{"formula": "cubic perovskite BaO₃Zr", "case": "(110) biaxial strain, ε = -2%", "xc": "DFT (LDA)", "electron effective mass m* [m_0]": 0.47}
{"formula": "C₇H₆FN₃O₄S₂", "sg": "P1", "xc": "rVV10", "remark": "doubtful: the cell isn't fully relaxed", "electron effective mass m* [m_0]": 5.45}
{"formula": "Al₂Ga₂NP₃", "sg": "Cm", "case": "under biaxial strain of +2% in the (100) plane, other dimensions fixed", "xc": "TASK", "electron effective mass m* [m_0]": 0.34}
{"formula": "Na₂S₄SbSc", "sg": "P2/m", "xc": "hybrid DFT (HSE06)", "electron effective mass m* [m_0]": 0.81}
{"formula": "thiogallate-type Al₂CdSe₄", "case": "(001) biaxial strain, ε = -0.8%", "xc": "DFT (PBEsol)", "electron effective mass m* [m_0]": 0.18}
{"formula": "C₁₂H₃₀I₄N₂", "sg": "C2/m", "case": "under 6 GPa", "xc": "hybrid DFT (HSE06)", "electron effective mass m* [m_0]": 1.28}
{"formula": "cubic CaSiO3 perovskite", "sg": "Pm-3m", "xc": "DFT (PBEsol)", "electron effective mass m* [m_0]": 0.38}
{"formula": "polar orthorhombic O₂Zr", "case": "(010) biaxial strain, ε = +1.5%", "xc": "hybrid DFT (HSE06)", "remark": "doubtful", "electron effective mass m* [m_0]": 1.23}
{"formula": "Al₅GaNP₅", "sg": "P3m1", "xc": "MS1", "electron effective mass m* [m_0]": 0.32}
{"formula": "AgO₃Se", "sg": "P2₁/m", "xc": "PBEsol+D3(BJ)", "remark": "doubtful", "electron effective mass m* [m_0]": 2.56}
{"formula": "Ba₂BiO₉ScZr₂", "sg": "Cmmm", "xc": "DFT (r2SCAN)", "electron effective mass m* [m_0]": 0.67}
{"formula": "AgF₄Y", "sg": "P4/mmm", "case": "in the AgSbF₄ lattice", "xc": "hybrid DFT (HSE06)", "electron effective mass m* [m_0]": 0.59}
{"formula": "MgTl2CdF6", "sg": "P4/mmm", "case": "at 12 GPa", "xc": "DFT (r2SCAN)", "electron effective mass m* [m_0]": 0.42}
{"formula": "Al₆SSe₃Te₂", "sg": "P3m1", "case": "(0001) biaxial strain, ε = +2%", "xc": "rev-vdW-DF2", "electron effective mass m* [m_0]": 0.40}
{"formula": "AsGa₄In₃P₆", "sg": "R3m", "case": "(0001) biaxial strain, ε = +3%", "xc": "DFT (PBEsol)", "electron effective mass m* [m_0]": 0.08}
{"formula": "In₇P₆Sb", "sg": "Cm", "xc": "DFT (r2SCAN)", "electron effective mass m* [m_0]": 0.06}
{"formula": "Br₆ITl", "sg": "R3̄m", "xc": "DFT (PBEsol)", "electron effective mass m* [m_0]": 0.35}
{"formula": "GaLiO₂", "sg": "R3̄m", "xc": "hybrid DFT (HSE06)", "electron effective mass m* [m_0]": 0.36}
{"formula": "ordered PbMgSe₀.₅Te₁.₅", "sg": "P4̄m2", "xc": "MS1", "electron effective mass m* [m_0]": 0.83}
{"formula": "MgSn2ZnO4", "sg": "Imm2", "xc": "r²SCAN+D3(BJ)", "electron effective mass m* [m_0]": 0.27}
{"formula": "CH₄N₂Te", "sg": "Pnma", "xc": "r²SCAN+D3(BJ)-ATM+SOC", "electron effective mass m* [m_0]": 1.13}
{"formula": "M'-LuTaO4", "sg": "P2/c", "case": "-0.75% biaxial strain in the (010) plane", "xc": "DFT (PBEsol)", "electron effective mass m* [m_0]": 1.81}
{"formula": "Ba₄Br₁₀Sn", "sg": "I4/m", "xc": "DFT (r2SCAN)", "electron effective mass m* [m_0]": 1.43}
{"formula": "zinc-blende CdS", "case": "under +1.5% shear between [110] and [001]", "xc": "r²SCAN+D4", "electron effective mass m* [m_0]": 0.15, "experiment": "unstrained CdS (P63mc): electron mass 0.2 m_e (300 K)"}